{"compound": "amorphous Si3N4 with 4.3×10¹⁴ cm⁻² NH2 and 4.3×10¹⁴ cm⁻² NH", "system": "reaction Ru(tmm)(CO)3 → Ru(tmm)(CO)2* + CO (Ru(tmm)(CO)3 = tricarbonyl(trimethylenemethane)ruthenium) at a full inhibitor layer of butyltrihydroxysilane (bound by Si(nBu)(OH)3 + NH2* → SiC4H11O3* + NH3; 3.4 per nm²), 1.16 nm² cell, gas at 10 Pa", "method": "transition-state theory on HSE06-D3(BJ)//r2SCAN+rVV10", "remark": "not checked against measurements; from a constrained structure, not a true saddle; its edge-sharing tetrahedra may be unusually reactive; one patch of a glass that a learned potential made; the slab has a lower form; with estimated vibrations", "log10(k/s⁻¹) from the adsorbed state at 250 °C": -29.8}
{"compound": "perovskite-type SrHfO3", "system": "(001) film at +3% biaxial strain, space group Pnma, pseudocubic axes a ≤ b, single domain at 0 K and fixed strain", "method": "r2SCAN+rVV10 with PBEsol's Born charges and ε∞", "remark": "not checked against measurements", "lowest principal value of the static dielectric constant κ": 25.4, "median eigenvalue of the static permittivity tensor εs": 37.5, "static dielectric constant εs (largest principal component)": 72.8}
{"compound": "Pt2Mo-type VNi2", "space_group": "Immm", "system": "(110) top surface, current in that plane and perpendicular to [1-10], single crystal with fully diffuse surfaces", "method": "r2SCAN + a Boltzmann size-effect model", "remark": "not checked against measurements; its bulk resistivity comes from a calculation that missed its lab check", "295 K resistivity of a square nanowire, 5 nm × 5 nm cross-section [uOhm cm]": 103, "295 K resistivity of a square nanowire, 10 nm × 10 nm cross-section [uOhm cm]": 72.7, "295 K resistivity of a square nanowire, 20 nm × 20 nm cross-section [uOhm cm]": 57.3}
{"compound": "SiPh(OMe)3 adsorbed on hydroxylated α-Al2O3(0001), with 15.3 bridging OH per nm²", "system": "coverage 0.73 per nm², intact", "method": "ωB97M-V//r2SCAN+rVV10", "remark": "not checked against measurements", "adsorbate binding energy Eb (more negative = stronger binding) [eV]": -1.23}
{"compound": "an isolated pair of neutral P and Co atoms", "system": "lowest electronic state found, relative to the separate atoms", "method": "scalar-relativistic MP2", "remark": "not checked against measurements; far from CCSD(T), as second order isn't enough", "E_int at R = 1.2 Å [eV]": 16.80, "E_int at R = 1.3 Å [eV]": 8.266, "E_int at R = 1.4 Å [eV]": 2.776, "E_int at R = 1.5 Å [eV]": -0.680, "E_int at R = 1.6 Å [eV]": -2.704}
{"compound": "SiO2 glass of ordinary density modelled by the bond-switching method", "system": "reaction Si-O + H2O → Si-OH + H-O of one molecule with one Si-O bond, at one 1.61 Å bond picked as typical, with the attacked Si bonded to 4 O, and the leaving O to 2 Si at an angle of 166° to the bond", "method": "rev-vdW-DF2 on r2SCAN+rVV10 geometries", "remark": "the same calculation in r2SCAN+rVV10 missed its lab check on reaction energies; the glass is a bond-switching model; other bonds change too; the attacked bond doesn't fully break", "energy change on reaction, starting from the free gas and the gas-free glass (negative when favoured) [eV]": 0.40}
{"compound": "a regular Hf-O bond near the interface of HfO2/nitrided SiO2 on Si(001)", "system": "1.1 Å into the amorphous SiO2 from interface 2, the first interface of SiO2 with HfO2, total charge 0, reaction: Hf-O + H2O → Hf-OH + H-O", "method": "HISS", "remark": "one path at one site in one model; no saddle lies above both ends; not checked against measurements", "energy of the transition state with respect to the neutral site plus free H2O [eV]": 1.97}
{"compound": "breakdown of CH2C(C)O already adsorbed on ruthenium (10-11) into CH2* and CCO*", "method": "rev-vdW-DF2", "remark": "not checked against measurements", "reaction energy with each species adsorbed separately [eV]": -0.26}